DFT results

We ran DFT (r2SCAN) on Ru at the Σ5 (001) twist grain boundary in fcc Cu (one solute atom per 0.64 nm²) (remark: this method missed its lab check) and found that its impurity segregation energy from substitutional solution in bulk copper, energetically most favourable site (negative if bound) is -0.09 eV.
We ran ωB97M-V//PBE0-D3(BJ) on the gas-phase reaction Zn(iPr)2 + NH3 → Zn(iPr)(NH2) + C3H8 (remark: not checked against measurements; the barrier from the reactants' complex may be much higher) and found that its one-step activation enthalpy at 298 K relative to the separated reactants is 108.9 kJ/mol, its activation Gibbs energy ΔG‡ at 298 K and 1 bar for a single step, with separated reactants as the zero of energy is 154 kJ/mol, its activation Gibbs energy ΔG‡ at 500 K and 1 bar for a single step, with separated reactants as the zero of energy is 184 kJ/mol and its activation Gibbs energy ΔG‡ at 700 K and 1 bar for a single step, with separated reactants as the zero of energy is 215 kJ/mol.